First-principles data

| Crystal | Symmetry | System | Theory | Work function [eV] |
|---|---|---|---|---|
| Cr2WTiN2 | P4mm | (110) slab, 4.1 Å thick film | DFT-HSE06 | 3.97 |
| Pt2PdB | Cmcm | (110) surface, 9.7 Å film | mBEEF | 5.47 |
| cherepanovite (RhAs) | - | (100) slab, 14.1 Å thick film | DFT-r2SCAN | 5.02 |
| LaSn | - | (001) film, about 13 Å thick, with Ba for the outermost La | WC | 1.98 |